[MACE-MPA-0 (machine-learned potential)] Cs1 K3 N8 V4 (space group P4̄m2): formation energy per atom = -0.77 eV/atom
[optB88-vdW] Cl1 H1 Y1 Zr1 (space group R3m) (remark: doubtful: it includes the strain energy of another functional's geometry): formation energy per atom = -0.87 eV/atom
[AM05] C3 Ca1 Mg1 (space group Pmn2₁): formation energy per atom = 0.08 eV/atom
[GGA-PBEsol] P2 Sc1 Zr1 (space group P4/mmm): formation energy per atom = -1.53 eV/atom
[rev-vdW-DF2] At2 C1 Lu2 (space group P3̄m1), atomically thin sheet, 1-layer (remark: doubtful: it includes the strain energy of another functional's geometry): formation energy per atom = -0.91 eV/atom
[OFR2] Ge4 Hg1 Pb1 Se4 Te2 (space group Cm) (remark: doubtful: it includes the strain energy of another functional's geometry): formation energy per atom = -0.18 eV/atom
[r²SCAN] Cu3 Nb1 Ni1 Pt1 (space group R3m): formation energy per atom = -0.24 eV/atom
[HSE06] Ir1 Mg3 Y3 Zn2 (space group P6̄2m) (remark: doubtful: it includes the strain energy of another functional's geometry): formation energy per atom = -0.41 eV/atom
[PET-MAD-S 1.6 (machine-learned potential)] InGaSb2 (space group Pmc21): formation energy per atom = -0.21 eV/atom
[N12] Bi2 Cs3 Rb3 (space group P3m1) (remark: doubtful: it includes the strain energy of another functional's geometry): formation energy per atom = -0.19 eV/atom
[GGA-PBEsol] Ga1 Ni1 Ta1 (space group P6̄m2): formation energy per atom = -0.33 eV/atom
[MACE-MPA-0 (machine-learned potential)] Mg1 Sc1 Zn3 (space group Cmcm): formation energy per atom = -0.26 eV/atom
[GGA-PBEsol] Si2 Sn3 (space group Imm2): formation energy per atom = 0.11 eV/atom
[r²SCAN] Mo5 N8 V3 (space group P6̄m2): formation energy per atom = -0.78 eV/atom
[SCAN] NaPbIrH6 (space group F-43m) (remark: doubtful: it includes the strain energy of another functional's geometry): formation energy per atom = -0.22 eV/atom
[r²SCAN] As2 S5 Sc8 Se1 (space group Immm): formation energy per atom = -1.96 eV/atom
[r2SCAN+rVV10] Zr6NiGe2 (space group P-62m) (remark: doubtful: it includes the strain energy of another functional's geometry): formation energy per atom = -0.62 eV/atom
[optB88-vdW] Ir1 Nb2 Si2 (space group P4/mbm) (remark: doubtful: it includes the strain energy of another functional's geometry): formation energy per atom = -0.53 eV/atom
[MACE-MPA-0 (machine-learned potential)] Al2 O4 Sr1 (space group Ama2): formation energy per atom = -3.20 eV/atom; vs measured: Al2 O4 Sr1 (P21): formation enthalpy -554.98 kcal/mol, or -3.438 eV/atom (298 K)
[GGA-PBEsol] Al2 Co3 Mn1 (space group P4/mmm): formation energy per atom = -0.40 eV/atom
[LDA] Bi3 S18 Sb1 Si6 (space group P3) (remark: doubtful: it includes the strain energy of another functional's geometry): formation energy per atom = -0.50 eV/atom
[SG4] Mo3S2Se3Te (space group Cm) (remark: doubtful: it includes the strain energy of another functional's geometry): formation energy per atom = -0.72 eV/atom
[OFR2] Ba2 Li2 S5 Th1 (space group C2/m) (remark: doubtful: it includes the strain energy of another functional's geometry): formation energy per atom = -2.03 eV/atom
[MACE-MPA-0 (machine-learned potential)] Ge1 Hf2 O8 Si1 (space group I4̄m2): formation energy per atom = -3.06 eV/atom
[LDA] Co2 V2 Zn1 (space group P4/mbm) (remark: doubtful: it includes the strain energy of another functional's geometry): formation energy per atom = -0.18 eV/atom
[GGA-PBEsol] LaZrTe3 (space group C2/m): formation energy per atom = -1.21 eV/atom
[r²SCAN] C3 N1 Ti2 Zr2 (space group R3̄m): formation energy per atom = -1.23 eV/atom
[rVV10] Cu1 S1 Tl1 (space group P4/nmm), atomically thin sheet, 1-layer: formation energy per atom = -0.21 eV/atom
[MACE-MPA-0 (machine-learned potential)] CsRbOsO4 (space group I-4): formation energy per atom = -1.53 eV/atom
[PET-OMat-S+D3(BJ) (machine-learned potential)] ThP2S6 (space group P42/m): formation energy per atom = -0.95 eV/atom
[r²SCAN] chalcopyrite MgGeSb₂: formation energy per atom = -0.13 eV/atom
[SevenNet-l3i5 (machine-learned potential)] Pb5 S1 Se1 Te3 (space group Imm2): formation energy per atom = -0.45 eV/atom